* aqueous-phase [Cu(H2PO2)(H2O)5]+, octahedral, doublet, ligand bound by 1 O; ligand, in any protonation state: hypophosphite: ωB97M-V/SMD//B3LYP-D4 with no outer waters Wiberg bond order of the Cu–O bond to the ligand 0.24, lowest Cu–OH2 Wiberg bond index 0.07, WBI_max(Cu–OH₂) 0.18
* [Cu(HO2)2(H2O)3](aq), square pyramidal, doublet, ligand bound by 2 O, protonated at O ×2; ligand, in any protonation state: peroxide: ωB97M-V/SMD//B3LYP-D4 with no outer waters Wiberg bond order of the Cu–O bond to the ligand 0.30, lowest Cu–OH2 Wiberg bond index 0.06, WBI_max(Cu–OH₂) 0.15